First-principles data

Task: estimate the classical Monte Carlo in a field (on HSE06's couplings and r2SCAN+U's moments) result for Zn$_{2}$V$_{4}$O$_{9}$ (P$\bar{1}$, triclinic).
Answer: peak isothermal entropy change per unit volume in a 5 T field 42 mJ/(cm³ K) and ΔS$_{max}$ magnitude (0–5 T) 7.9 J/(kg K)

Q: What does classical Monte Carlo in a field (on HSE06's couplings and r2SCAN's moments) give for CuScCr4S8 (F-43m)?
A: The peak isothermal entropy change per unit volume in a 5 T field is 32 mJ/(cm³ K) and the ΔS$_{max}$ magnitude (0–5 T) is 8.7 J/(kg K).

Q: What does classical Monte Carlo in a field (on HSE06's couplings and r2SCAN's moments) give for GdCuCr$_{4}$S$_{8}$ (F$\bar{4}$3m, cubic)?
A: The peak isothermal entropy change per unit volume in a 5 T field is 36 mJ/(cm³ K) and the ΔS$_{max}$ magnitude (0–5 T) is 8.6 J/(kg K).

Task: estimate the classical Monte Carlo in a field (on HSE06's couplings and r2SCAN+U's moments) result for CrMoO$_{4}$ (Cmmm, orthorhombic).
Answer: peak isothermal entropy change per unit volume in a 5 T field 54 mJ/(cm³ K) and ΔS$_{max}$ magnitude (0–5 T) 9.7 J/(kg K)